1. Bi₂Ba₂O₇ [C2/m], -2.4% biaxial strain in the (010) plane: PBEsol energy relative to the unstrained cell 4.915 meV/atom, mean in-plane stress, positive in tension -1.448 GPa
2. C₁₈H₁₂P₄ [P-1], at 1 GPa: HSE06+D3 calculated band gap 1.16 eV
3. NbRuCo [P63/mmc]: PBEsol formation energy -0.24 eV per atom
4. Ir₂Te [P6₃/mmc]: HSE06 calculated band gap 0.00 eV